According to DFT (r2SCAN), Nb5N6 (Cmmm) has a volumetric mass density of 7.34 g/cm³, a formation energy with respect to competing phases of 100 meV atom⁻¹, a cohesive energy (E_coh) of 6.72 eV/atom and a total DOS at the Fermi energy of 0.33 per eV per atom. According to DFT (r2SCAN), SrLaAgTe3 (Pnma) has a volumetric mass density of 5.92 g/cm³, a formation energy with respect to competing phases of 4 meV atom⁻¹ and a cohesive energy (E_coh) of 4.07 eV/atom. At the DFT (r2SCAN) level, Heusler Ru2ZrSn shows a volumetric mass density of 10.28 g/cm³, a formation energy with respect to competing phases of -194 meV atom⁻¹ and a cohesive energy (E_coh) of 6.04 eV/atom. At the r2SCAN+rVV10 level, Hg4Ge23 (Pm-3n) shows a volumetric mass density of 6.86 g/cm³, a formation energy with respect to competing phases of 37 meV atom⁻¹ and a cohesive energy (E_coh) of 3.53 eV/atom.